First-principles data

With derived from VASP (r²SCAN) and from the RPA on formation and cohesion (on r²SCAN's orbitals), we obtain for orthorhombic MgPt₃O₆ (Cmmm) a discrepancy in energy of formation between the random-phase approximation and the exchange-correlation functional of 0.08 eV atom⁻¹. Calculations on tetragonal calcium silicon nitride (I4̄2d) with derived from VASP (r²SCAN) and from the RPA on formation and cohesion (on r²SCAN's orbitals) yield a discrepancy in energy of formation between the random-phase approximation and the exchange-correlation functional of 0.10 eV atom⁻¹.